First-principles data

Crystal	Space group	Method	Remark	Lowest Γ-point phonon frequency excluding acoustic modes (imaginary reported as negative) [cm⁻¹]
HfZrNb₂O₈	Pm, no. 6	SevenNet-l3i5 (machine-learned potential)	doubtful: it relaxed to a cell whose proportions differ from the given one's by over 8%	62.86
LiAuO	I4/mmm, no. 139	MACE-MPA-0+D3(BJ) (machine-learned potential)	-	61.00